First-principles data

r²SCAN predicts that Ge migration by the interstitial mechanism in Ti2N [P42/mnm] has a Ge magnetic moment in the lowest-energy configuration of 0.0 Bohr magnetons, a relaxation volume Ω_rel of the lowest-energy state of 21.4 Å³ and a shortest Ge-Ti distance in the lowest-energy state of 2.29 Å.